Calculations on Nb diffusion in the Ru bulk with GGA-PBEsol (remark: the same calculation in r2SCAN missed its lab check) yield a sum of migration energy and any defect formation energy of 5.34 eV.